Mn₂Co₄GaGe in R-3m, #166 by r2SCAN => unscreened plasma frequency 3.70 eV, vF,rms 3.62 ×10⁵ m/s, electrical resistivity times electron MFP 14.2 ×10⁻¹⁶ Ω m², ħω_p,min 3.66 eV, max. plasma freq. 3.77 eV, ρλ along the most favorable axis 13.9 ×10⁻¹⁶ Ω m²
HfZrTi₂N₄ in P2/m, #10 by r2SCAN => unscreened plasma frequency 6.80 eV, vF,rms 6.97 ×10⁵ m/s, electrical resistivity times electron MFP 7.71 ×10⁻¹⁶ Ω m², ħω_p,min 6.55 eV, max. plasma freq. 7.01 eV, ρλ along the most favorable axis 7.41 ×10⁻¹⁶ Ω m²
MoFe2Ni9 in P4/mmm by r2SCAN => unscreened plasma frequency 2.81 eV, vF,rms 2.23 ×10⁵ m/s, electrical resistivity times electron MFP 17.5 ×10⁻¹⁶ Ω m², ħω_p,min 1.99 eV, max. plasma freq. 3.13 eV, ρλ along the most favorable axis 14.6 ×10⁻¹⁶ Ω m²
La₄IrPSe₂ in P2/m, #10 by r2SCAN+rVV10 => unscreened plasma frequency 2.20 eV, vF,rms 2.56 ×10⁵ m/s, electrical resistivity times electron MFP 28.5 ×10⁻¹⁶ Ω m², ħω_p,min 1.83 eV, max. plasma freq. 2.49 eV, ρλ along the most favorable axis 22.8 ×10⁻¹⁶ Ω m²
NiRhGe2 in Pmn21 by r2SCAN => unscreened plasma frequency 3.51 eV, vF,rms 4.56 ×10⁵ m/s, electrical resistivity times electron MFP 21.7 ×10⁻¹⁶ Ω m², ħω_p,min 2.65 eV, max. plasma freq. 4.78 eV, ρλ along the most favorable axis 13.6 ×10⁻¹⁶ Ω m²
TaMn₃Pt₁₂ in P4/mmm, #123 by r2SCAN => unscreened plasma frequency 3.62 eV, vF,rms 3.43 ×10⁵ m/s, electrical resistivity times electron MFP 14.6 ×10⁻¹⁶ Ω m², ħω_p,min 3.23 eV, max. plasma freq. 3.80 eV, ρλ along the most favorable axis 13.2 ×10⁻¹⁶ Ω m²
TiWMoCr in F-43m, #216 by r2SCAN => unscreened plasma frequency 4.46 eV, vF,rms 3.83 ×10⁵ m/s, electrical resistivity times electron MFP 10.2 ×10⁻¹⁶ Ω m²
BaNd₂Mn₂O₇ in I4/mmm, #139 by r2SCAN+U => unscreened plasma frequency 2.28 eV, vF,rms 5.73 ×10⁵ m/s, electrical resistivity times electron MFP 56.1 ×10⁻¹⁶ Ω m², ħω_p,min 0.36 eV, max. plasma freq. 2.78 eV, ρλ along the most favorable axis 37.8 ×10⁻¹⁶ Ω m²